DFT results

Mn2GeBr6 (C2/m, #12), Fe at the Mn position (Fe_Mn), 1/8 substitution; MACE-MPA-0 (machine-learned potential) (remark: doubtful: it includes the strain energy of another functional's geometry); substitution energy: 1.2 eV
Pd9AgBi2 (P4/mmm, #123), Co at the Pd position (Co_Pd) (site 2 of 4), 1/18 substitution; r2SCAN (remark: doubtful); substitution energy: 1.0 eV
AgAl (Fd-3m, #227), In at the Al position (In_Al), 1/16 substitution; PET-OMat-S (machine-learned potential); substitution energy: 0.3 eV
Sc3MnAl3Si2 (P31m, #157), Sb at the Si position (Sb_Si), 1/6 substitution; optB88-vdW (remark: not the ground state; doubtful: it includes the strain energy of another functional's geometry); substitution energy: 0.6 eV
La2CuAl6Si4 (R-3m, #166), Ca at the La position (Ca_La), 1/8 substitution; r²SCAN+SOC (remark: doubtful: it includes the strain energy of another functional's geometry); substitution energy: 0.5 eV
Ga5AlN5As (P3m1, #156), Zn at the Ga position (Zn_Ga) (site 1 of 5), 1/20 substitution; PBEsol+D3(BJ) (remark: doubtful: it includes the strain energy of another functional's geometry); substitution energy: 0.6 eV
ZrV2O7 (Pa-3), As substituting for O (next to 1 V), 1 in 28; vdW-DF-cx (remark: doubtful: it includes the strain energy of another functional's geometry); substitution energy: 5.8 eV
HfNb2Al2 (P4/mbm, #127), Hg at the Al position (Hg_Al), 1/12 substitution; rVV10 (remark: doubtful: it includes the strain energy of another functional's geometry); substitution energy: 2.1 eV
Nb2C (Pnma), Sc substituting for Nb (site 2 of 2), 1 in 16; HSE06; substitution energy: 0.8 eV
TlSe-type InGaTe2 (I4/mcm, #140), Cu at the Ga position (Cu_Ga), 1/8 substitution; HSE06 (remark: doubtful: it includes the strain energy of another functional's geometry); substitution energy: 1.4 eV
W3P (C2, #5), S at the P position (S_P), 1/8 substitution; r2SCAN; substitution energy: 1.5 eV
MgAu5Bi (P4/mmm, #123), Ag at the Au position (Ag_Au) (12-fold site), 1/20 substitution; HSE06; substitution energy: 0.2 eV
Y3Sc2In3N8 (Cm), Mg substituting for Sc (site 2 of 2), 1 in 4; vdW-DF3-opt2 (remark: doubtful: it includes the strain energy of another functional's geometry); substitution energy: 3.5 eV
silicon dioxide (P6_322, #182), Li at the Si position (Li_Si), 1/12 substitution; HSE06; substitution energy: 11.3 eV
Cd3HgSe2Te2 (Pm, #6), P at the Se position (P_Se) (next to 3 Cd and 1 Hg), 1/8 substitution; PBEsol+D3(BJ) (remark: doubtful: it includes the strain energy of another functional's geometry); substitution energy: 1.6 eV
Mg3La4Y (P4/mmm), Sr substituting for Y, 1 in 4; OFR2 (remark: doubtful: it includes the strain energy of another functional's geometry); substitution energy: 0.4 eV